First-principles data

Task: estimate the r2SCAN result for Pb₂CdMgRb₄ (space group C2/m) (300 K).
Answer: lattice thermal conductivity κ_L in the a direction 0.45 W m⁻¹ K⁻¹, LTC along the b-axis 0.46 W m⁻¹ K⁻¹ and lattice thermal conductivity along the c axis 0.58 W m⁻¹ K⁻¹

Task: estimate the r2SCAN+rVV10 and r2SCAN result for Ag₂BaGeTeS₃ (space group P1) (remark: signs depend on the cell's orientation).
Answer: piezoelectric stress constant (e31) 0.30 C/m², piezoelectric stress constant (e32) 0.04 C/m², piezoelectric stress constant (e33) 0.57 C/m², piezoelectric stress constant (e34) 0.05 C/m², piezoelectric stress constant (e35) -0.05 C/m² and piezoelectric stress constant (e36) 0.33 C/m²

Task: estimate the r2SCAN result for ZnMgS₂ (space group I4̄2d).
Answer: c_v at 298 K 0.576 J/g·K

Task: estimate the r2SCAN+U+rVV10 result for VNICl₃ (space group P1̄).
Answer: average self-force constant of V 417 N/m, average self-force constant of N 338 N/m, average self-force constant of I 112 N/m and average self-force constant of Cl 93 N/m

Q: What does r2SCAN give for Ga₁₂FeY₄ (space group Im3̄m)?
A: The upper limit of the phonon spectrum is 236 1/cm, the arithmetic mean of the phonon frequencies is 143 1/cm, the equivalent Debye temperature for the first phonon frequency moment is 274 K, the largest gap in the vibrational density of states (VDOS) is 18 1/cm, the energy of zero-point lattice vibrations is 26.6 meV per atom and the c_v at 298 K is 0.325 J/g·K.

Q: What does r2SCAN give for lithium antimonide (Li₃Sb) (space group Fm3̄m)?
A: The high-frequency dielectric constant is 8.70, the lattice contribution to the permittivity ε_latt is 13.1, the refractive index (RI) is 2.95, the birefringence Δn is 0.000, the below-bandgap Fresnel reflectance is 0.244 and the electronic part of the polarisability (α_el) is 12.0 Å³ per formula unit.

Q: What does r2SCAN give for hexagonal Co2Ge (space group P63/mmc) (remark: has imaginary modes; without LO-TO splitting)?
A: The maximum zone-center phonon frequency (no LO-TO splitting) is 300 1/cm.

Task: estimate the r2SCAN result for Al₂Zn₂S₅ (space group P2₁) (600 K).
Answer: lattice component of thermal conductivity (κ_l) 4.1 W m⁻¹ K⁻¹, lattice thermal conductivity without isotope scattering 4.1 W m⁻¹ K⁻¹, κ_lat (grain size 100 nm) 2.2 W m⁻¹ K⁻¹, phonon thermal diffusivity 2.1 mm²/s, isochoric volumetric heat capacity 1.92 MJ/(m³ K) and heat-capacity-weighted anharmonic phonon linewidth as a percentage of frequency 2.6

Task: estimate the r2SCAN result for YScIrO6 (space group P-31c) (at 600 K).
Answer: upper cut-off frequency enclosing 50% of the integrated spectral thermal conductivity κ(ω) 62 1/cm and upper cut-off frequency enclosing 90% of the integrated spectral thermal conductivity κ(ω) 153 1/cm

Task: estimate the r2SCAN result for SrCa4S5 (space group C2/m) (at 600 K).
Answer: upper cut-off frequency enclosing 50% of the integrated spectral thermal conductivity κ(ω) 77 1/cm and upper cut-off frequency enclosing 90% of the integrated spectral thermal conductivity κ(ω) 181 1/cm

Task: estimate the r2SCAN result for RuOF₃ (space group P2₁2₁2₁) (600 K).
Answer: lattice thermal conductivity along the a axis within a single 100 nm grain 1.3 W m⁻¹ K⁻¹, κ_L ∥ b (within one 100 nm grain) 2.5 W m⁻¹ K⁻¹ and lattice thermal conductivity κ_L of an individual 100 nm crystallite along the c axis 1.5 W m⁻¹ K⁻¹

Q: What does r2SCAN+rVV10 give for Ba2SnSb2 (space group Cmc21) (at 300 K)?
A: The upper cut-off frequency enclosing 50% of the integrated spectral thermal conductivity κ(ω) is 30 1/cm and the upper cut-off frequency enclosing 90% of the integrated spectral thermal conductivity κ(ω) is 73 1/cm.